Computed values

Compound & Space group & Functional & Result \\
\hline
Fe$_5$IrSi$_2$ & R3m, No. 160 & r2SCAN & density ρ 9.37 g/cm^3; decomposition energy ΔE$_d$ (compound minus competing phases) 10 meV per atom; E$_{coh}$ per atom 5.27 eV per atom; Fermi-level density of states 0.44 per eV per atom \\
Ba$_4$OF$_3$ & R$\bar{3}$m, No. 166 & r2SCAN & density ρ 5.84 g/cm^3; decomposition energy ΔE$_d$ (compound minus competing phases) 263 meV per atom; E$_{coh}$ per atom 4.49 eV per atom; Fermi-level density of states 0.41 per eV per atom \\
WTeSe & P$\bar{3}$m1, No. 164 & r²SCAN+D4 & density ρ 9.29 g/cm^3 \\
RbCaSb & P4/nmm, No. 129 & r2SCAN & density ρ 3.33 g/cm^3; decomposition energy ΔE$_d$ (compound minus competing phases) -97 meV per atom; E$_{coh}$ per atom 2.79 eV per atom \\